formula, space group, method, result
C20H15BrO3S, P21, r2SCAN+rVV10, "electrons per atom (filled shells, S 3p) 3.8; band centre from the valence band top (filled shells, S 3p) -3.53 eV; electrons per atom (filled shells, Br 4p) 5.0; band centre from the valence band top (filled shells, Br 4p) -2.37 eV"
CoSc2RhTe2, #6, r2SCAN meta-GGA, "electrons per atom (filled shells, Te 5s) 1.7; band centre from the valence band top (filled shells, Te 5s) -12.87 eV; electrons per atom (filled shells, Te 5p) 4.4; band centre from the valence band top (filled shells, Te 5p) -4.85 eV"
NaTl2AcBr6, #14, r2SCAN+rVV10, "electrons per atom (filled shells, Tl 6s) 1.9; band centre from the valence band top (filled shells, Tl 6s) -3.19 eV; electrons per atom (filled shells, Tl 6p) 0.8; electrons per atom (filled shells, Ac 6d) 1.6; electrons per atom (filled shells, Ac 5f) 0.4; band centre from the valence band top (filled shells, Ac 5f) -1.32 eV"
Hg2CdTe3, #9, r2SCAN+rVV10, "electrons per atom (filled shells, Hg 5d) 10; band centre from the valence band top (filled shells, Hg 5d) -6.92 eV; electrons per atom (filled shells, Cd 4d) 10; band centre from the valence band top (filled shells, Cd 4d) -8.59 eV; electrons per atom (filled shells, Te 5s) 1.9; band centre from the valence band top (filled shells, Te 5s) -11.19 eV"